{"compound": "alpha-quartz SiO2", "system": "Ge dopant on a Si site neighboring a N dopant on an O site, lowest-energy configuration for each charge state", "method": "r2SCAN meta-GGA", "remark": "the supercell may bias an open shell's anisotropy; not checked against measurements", "slope of the formation energy with tensile biaxial strain in the (001) plane (charge 0) [meV/%]": -24, "slope of the formation energy with tensile strain under uniaxial stress along [100] (charge 0, minimum over orientations) [meV/%]": -24, "slope of the formation energy with tensile strain under uniaxial stress along [100] (charge 0, maximum over orientations) [meV/%]": -3}
{"compound": "HfZrO4", "space_group": "Pc", "system": "Mg on Hf's site next to a vacancy of O, an ordered alloy, in its lowest form at each charge", "method": "HSE06 hybrid DFT", "remark": "the supercell may bias an open shell's anisotropy; not checked against measurements", "slope of the formation energy with tensile biaxial strain in the (001) plane (charge -1, Fermi level at the valence band top) [meV/%]": 29, "slope of the formation energy with tensile strain under uniaxial stress along [100] (charge -1, Fermi level at the valence band top) [meV/%]": 42}
{"compound": "monoclinic ZrO2", "space_group": "P21/c", "system": "F on O's site next to Ti on Zr's site, in its lowest form at each charge", "method": "DD-r2SCAN", "remark": "the supercell may bias an open shell's anisotropy; not checked against measurements", "slope of the formation energy with tensile biaxial strain in the (001) plane (charge 0) [meV/%]": 42, "slope of the formation energy with tensile strain under uniaxial stress along [100] (charge 0) [meV/%]": 9}
{"compound": "monoclinic HfO2", "space_group": "P2_1/c", "system": "Al dopant on a Hf site neighboring a Ta dopant on a Hf site, lowest-energy configuration for each charge state", "method": "HSE06 hybrid DFT", "remark": "the supercell may bias an open shell's anisotropy; not checked against measurements", "slope of the formation energy with tensile biaxial strain in the (001) plane (charge -1, Fermi level at the valence band top) [meV/%]": 206, "slope of the formation energy with tensile strain under uniaxial stress along [100] (charge -1, Fermi level at the valence band top) [meV/%]": 5}
{"compound": "Hf1 O4 Si1", "space_group": "I4_1/amd", "system": "P dopant on a Si site neighboring a Ti dopant on a Hf site, lowest-energy configuration for each charge state", "method": "DD-r2SCAN", "remark": "the supercell may bias an open shell's anisotropy; not checked against measurements", "slope of the formation energy with tensile biaxial strain in the (001) plane (charge 0) [meV/%]": 91, "slope of the formation energy with tensile strain under uniaxial stress along [100] (charge 0, minimum over orientations) [meV/%]": 26, "slope of the formation energy with tensile strain under uniaxial stress along [100] (charge 0, maximum over orientations) [meV/%]": 60}